Rh deposition on an Rh(211) substrate by thermal ALD with sequential exposures to Rh(CH2CHCH2)(CO)2 and then H2O, doses: 10 Pa for 2 s then 100 Pa for 10 s, with 5 s purges | a mean-field microkinetic model on r2SCAN+rVV10//rev-vdW-DF2 (worse than guessing on published processes) (remark: this model missed its lab check; every site acts as a step edge in the model; the precursor already loosens a ligand as it lands; the model has no sink for the precursor's carbon, so any that stays limits growth; the slab's lower magnetic state isn't used; self-limited growth) | net areal density of Rh atoms added per cycle at 300 °C 20 atoms/nm² | net areal density of Rh atoms added per cycle at 400 °C 14 atoms/nm²
N_O defect in a-In-Ga-O (In/Ga = 1/2), at an O position whose bonds measured 1.81 and 1.86 Å to Ga and 2.06 Å to In before the defect was introduced | HISS (remark: a learned potential made the glass; not checked against measurements, and a related check on crystals missed; one site in one model) | transition level (+1/-1) below E_c 1.47 eV | transition level (+1/-1) above E_v 2.41 eV
(CH3)3SiCl* on an otherwise adsorbate-free Cu(100) facet, intact molecule, surface coverage 0.99 nm^-2 | r2SCAN+rVV10 (remark: this method missed its lab check) | adsorption energy (negative if bound) -0.65 eV
α-cristobalite SiO2(101) surface with 4.9 single silanol groups per nm², C atom (in C8H13HfO; bonded to 3 H and Hf) of the adsorbed product of the step O-H* + Hf(MeCp)2Me(OMe) → O-Hf(MeCp)Me(OMe)* + MeCpH, adsorbed at an areal density of 0.61/nm² | PBEsol ΔSCF on r2SCAN+rVV10 geometries (remark: not checked against measurements; the product may have lower forms) | core-level C 1s binding-energy shift (relative to C bonded to 3 H and Hf in gaseous Hf(MeCp)2Me(OMe)) 0.38 eV
MoOCl3* + Zn* -> MoOCl2* + ZnCl* on Mo (110) | rev-vdW-DF2 (remark: this method missed its lab check; only an estimate, as no saddle converged) | energy barrier measured from the isolated adsorbed reactants 0.72 eV
OH-terminated amorphous HfO2 (6.7 OH nm⁻²), reaction O-H* + Ru(EtCp)2 → O-Ru(EtCp)* + EtCpH (Ru(EtCp)2 = bis(ethylcyclopentadienyl)ruthenium), supercell area 1.19 nm², p_gas = 10 Pa | transition-state theory on rev-vdW-DF2//r2SCAN+rVV10 (remark: this method missed its lab check on sticking probabilities; crowded by its periodic images; one patch of a glass that a learned potential made) | log₁₀ of the net reaction rate per surface site (s⁻¹) at 150 °C, side reactions ignored -12.7 | log₁₀ of the net reaction rate per surface site (s⁻¹) at 250 °C, side reactions ignored -10.2 | log₁₀ of the net reaction rate per surface site (s⁻¹) at 350 °C, side reactions ignored -8.8 | log₁₀ of the net reaction rate per surface site (s⁻¹) at 450 °C, side reactions ignored -7.8
low-density amorphous InGaZnO4 (4.75 g/cm³), O atom (bonded to 1 In and 2 Ga; 2.97 Å from the defect) at an O vacancy (charge 0; the missing O was bonded to 1 In and 2 Zn; nearest metals In at 2.0 Å, Zn at 2.2 Å, Zn at 2.6 Å, Ga at 3.1 Å and Ga at 3.3 Å) | HSE06 on r2SCAN geometries (remark: such values missed their lab check; a learned potential made the glass; includes a lasting rearrangement of the glass) | ¹⁷O QCC (C_Q) -5.31 MHz
CH2CH2CH2CH2CH2 ring adsorbed on Al/Ni-terminated NiAl(110) | rev-vdW-DF2 (remark: this method missed its lab check) | adsorption energy E_ads (negative = bound) -0.39 eV | formation energy ΔE_f with respect to gaseous CH4 and H2 3.07 eV
BiOCl (monolayer, free-standing), defect: V_Cl | r2SCAN+rVV10 | favoured charge state q for E_F in the middle of the gap 1 e
wurtzite GaN with Ca on 8.33% of the cation sites and Hf on 8.33% of the cation sites, (0001) film at +2% biaxial strain, one quasi-random Ga40Ca4Hf4N48 cell, single domain | LDA (remark: the same calculation in r2SCAN+rVV10 missed its lab check) | substrate-clamped piezoelectric constant d33,f in the out-of-plane direction 5.94 pm/V
amorphous gallium zinc oxide with an atomic Ga:Zn ratio of 1:5, Zn atom (bonded to 4 O at 1.91 to 2.04 Å), defect-free, melt-quenched sample 1 | r2SCAN with semicore states (remark: such values missed their lab check; a learned potential made the glass) | C_Q (e²qQ/h) of ⁶⁷Zn 18.1 MHz
wurtzite GaN alloyed with Sc at 20.8% of the cation sites, zero stress, one Ga38Sc10N48 special quasirandom structure (SQS) | r2SCAN (remark: the same calculation in r2SCAN+rVV10 missed its lab check) | ε_∞ perpendicular to c 5.62 | electronic dielectric constant along [0001] 5.76
aqueous-phase reaction of F⁻ with Ge(SiH3)F2-H (SiGe cluster model) that breaks the Ge-H bond, 3 additional explicit H₂O, etchant at 1 mol L⁻¹, associative reaction path | PBE0-D3(BJ)/SMD//B3LYP-D4 (remark: this method missed its lab check; the change with temperature is unreliable; ωB97M-V's barriers for Ge and SiGe are far above those from measured etch rates) | common logarithm of the transition-state theory (TST) rate per bond per second in 1 molar etchant at 80 °C -8.3
amorphous In-Ga-Zn oxide (In:Ga:Zn = 1:1:2), In atom (with a share of the trapped electrons; neighbours O at 2.10, 2.10, 2.19 and 2.21 Å; nearest metal In at 2.78 Å; 2.6 Å from the defect) at an O vacancy holding one H (charge -1; as H on metal; the missing O was bonded to 3 In and 1 Zn; nearest metals Zn at 1.9 Å, In at 2.2 Å, In at 2.6 Å, In at 3.1 Å and Zn at 3.7 Å) | r2SCAN (remark: not checked against measurements; a learned potential made the glass; metals trap two of the electrons, and in HSE06 such forms are almost never as stable as charge +1; includes a lasting rearrangement of the glass; without the cell's charged background, about 0.2 eV higher per unit of positive charge; with the core hole its sign may differ) | initial-state chemical shift of the In 1s binding energy from its mean in the defect-free film 0.42 eV | In 1s binding energy shift in the initial-state approximation, relative to the same atom without the defect 0.02 eV
gas-phase dissociative ionization e⁻ + EtC≡CEt → CH3CHCCCH2CH3 + H⁺ + 2 e⁻, parent molecule: 3-hexyne | PBE0-D3(BJ)//ωB97X-D3(BJ) | thermodynamic threshold (T = 0 K) 17.12 eV
Ir (Fm-3m, cubic), suspended (111)-oriented film, 1.78 nm in thickness,, 8 monolayers | PBEsol + non-self-consistent spin-orbit coupling on rescaled r2SCAN geometries | N(E_F) 1.02 states/(eV atom)
(221)[1-10] symmetric tilt boundary of C11b-MoSi2 | r2SCAN (remark: not checked against measurements) | separation work 3.06 J/m2
isolated neutral V–Pb atom pair, most stable electronic state found within the spin-unrestricted approach | scalar-relativistic r2SCAN (remark: spin-contaminated, so the true ground state's may differ) | twice the total spin projection (2S_z) at 2 Å 3 | twice the total spin projection (2S_z) at 2.2 Å 3
AlH(CH3)2F(ads) → AlH(CH3)2(ads) + F(ads) on Al-terminated Al3Ta(110) | optB88-vdW//rev-vdW-DF2 (remark: this method puts whole depositions too far uphill) | reaction energy for separately adsorbed reactants and products 0.36 eV
Al7BN8 (Cm, monoclinic), aluminum-site molybdenum, atomically ordered alloy, substitution at the 4b Wyckoff site, 4 neighbouring N atoms, average site–N distance 1.90 Å | r2SCAN with HSE06 band edges | E_ZPL (electron capture, initial charge +2) 2.81 eV | relaxation energy E_rel (electron capture, initial charge +2) 0.73 eV | mean energy of the phonons coupled to electron capture by a center of charge +2 84 meV | classical ΔE_b for nonradiative electron capture at charge +2 1.47 eV | PL band width W(300 K) for electron capture by the +2 state 0.61 eV
AlN(10-10) with all Al on-top sites singly occupied by NH2 and all N on-top sites by H, band of the antisymmetric N-H stretch of weakly hydrogen-bonded NH2 bonded to Al (3 modes per cell) at the reacting site before the step N-H* + Hf(NEtMe)4 → N-Hf(NEtMe)3* + HNEtMe, cell covering 0.9 square nanometres | rev-vdW-DF2 (remark: not checked against measurements) | absolute IR intensity A per cell (E-field perpendicular to the surface) 1.0 km/mol
MoO2Cl2 adsorbed on bare Si0.5Ge0.5(100), with buckled dimers (p(2×2)), coverage 0.82 per nm², reacted: split into MoO2Cl (on Ge and Si) and Cl (on Si), 1 Mo-Cl bond opened | ωB97M-V//r2SCAN+rVV10 (remark: the same calculation in r2SCAN+rVV10 missed its lab check; one random arrangement of the alloy; other products may be lower) | energy change on reactive adsorption of the gas-phase molecule (negative if exothermic) -3.30 eV
C interstitial at SiO2/4H-SiC interfaces on the two polar faces, 2.4 Å into the 4H-SiC from interface 2, the C face, (000-1), of 4H-SiC against SiO2, bonded to 2 C at charge +2, bonded to 2 C + 2 Si at charge -2 | HSE06 (remark: one site in one model) | net magnetic moment (spin only) in charge state +2 0.00 μ_B | closest-neighbor bond length of the C atom, to another C, charge state +2 1.292 Å | intrinsic atomic orbital (IAO) partial charge of C in charge state +2 0.17 e
amorphous Al2O3 with 7.2 OH per nm², reaction [C6H6N]* + WF6 → F* + [C6H6N]WF5 at a full inhibitor layer of aniline (bound by aniline + OH* → C6H6N* + H2O; 4.5 per nm²), 1.11 nm² cell | optB88-vdW//r2SCAN+rVV10 (remark: not checked against measurements; from a constrained structure, not a true saddle; one patch of a glass that a learned potential made; the slab has a lower form; the top may be a constrained point on the way into the layer) | transition-state energy relative to the separated reactants 1.26 eV | reaction barrier from the adsorbed state 1.68 eV
gaseous RuEt⁺, triplet, rearranged, cation of: ethylruthenium | ωB97X-D3(BJ) | Ru partial atomic charge (Hirshfeld) 0.74 e | Hirshfeld atomic spin population of ruthenium 1.99
gas-phase ion-pair formation e⁻ + Al(vinyl)Cl → AlCl⁻ + C2H3⁺ + e⁻ | B2GP-PLYP-D3(BJ)//ωB97X-D3(BJ) (remark: not checked against measurements) | thermodynamic threshold (T = 0 K) 10.32 eV
bare ruthenium(0001), RuO4 adsorbed on a full inhibitor layer of methanesulfonic acid (bound by MeSO3H → CH3SO3* + ½ H2; 5.7 per nm²), less one molecule per cell,, cell footprint 1.57 nm² | transition-state theory on optB88-vdW//r2SCAN+rVV10 (remark: not checked against measurements; its electronic state is in doubt; with estimated vibrations) | Arrhenius activation energy of molecular desorption at 250 °C 2.91 eV | log10(k_des/s⁻¹) for molecular desorption at 150 °C -17.0 | log10(k_des/s⁻¹) for molecular desorption at 250 °C -10.3 | log10(k_des/s⁻¹) for molecular desorption at 350 °C -5.8
cobalt atom replacing tellurium in a free-standing 2H-MoTe2 monolayer | rev-vdW-DF2 | favoured charge state q for E_F in the middle of the gap 0.00 e
interstitial hydrogen in amorphous indium gallium zinc oxide (In:Ga:Zn = 1:3:2) | DD-PBE0 (remark: a learned potential made the glass; not checked against measurements; some of its traps are shallow in r2SCAN, and may ionise in a larger cell) | std. dev. of the charge-state transition level ε(+1/-1) over sites 0.17 eV | standard deviation of the (+1/-1) charge transition level over sites, after any downhill hop in each charge state 0.17 eV
gaseous C6H6, 10 Pa diluted in 100 Pa N2 | unimolecular rate theory on ωB97M(2)//PBE0-D3(BJ) (remark: the same calculation in ωB97M-V missed its lab check on main-group rates; faster routes may be missing) | log10(k_max / s⁻¹) for total one-step unimolecular decomposition at 100 °C, with k_max an upper bound -48.8 | log10(k_max / s⁻¹) for total one-step unimolecular decomposition at 200 °C, with k_max an upper bound -34.7 | log10(k_max / s⁻¹) for total one-step unimolecular decomposition at 300 °C, with k_max an upper bound -25.6 | log10(k_max / s⁻¹) for total one-step unimolecular decomposition at 400 °C, with k_max an upper bound -19.1
LaF3(0001), ligand transfer F* + SiBr4 → Br* + SiFBr3, which hands Br to a top La atom (originally bonded to 9 F), simulation cell with a 1.33 nm² cross-section parallel to the surface | transition-state theory on ωB97M-V//r2SCAN+rVV10 (remark: r2SCAN+rVV10 missed its lab check on barriers) | log10 r (r in s⁻¹ per free site) from the gas phase at 1 Torr, 250 °C 4.0 | log10 r (r in s⁻¹ per free site) from the gas phase at 1 Torr, 350 °C 3.5 | log10 k (k in s⁻¹) at 150 °C, starting from the adsorbed state 9.0 | log10 k (k in s⁻¹) at 250 °C, starting from the adsorbed state 9.7 | log10 k (k in s⁻¹) at 350 °C, starting from the adsorbed state 10.1
production of OH⁻ plus Sc(OH)2 by dissociative attachment of a free electron to vapor-phase Sc(OH)3 | PBE0-D3(BJ)//ωB97X-D3(BJ) (remark: not checked against measurements) | thermodynamic threshold (T = 0 K) 3.68 eV